Formula & Space group & Method & Position of the main maximum of −Im(1/ε) in TD-DFT [eV] \\
\hline
cubic perovskite MgCsCl3 & - & time-dependent r2SCAN & 22.5 \\
trigonal ThCs2Cl6 & P-3m1 & time-dependent LDA & 23.0 \\
orthorhombic AlHS2 & Pmn21 & time-dependent LDA & 18.5 \\
Be4AlC3 & R-3m & time-dependent LDA & 22.2 \\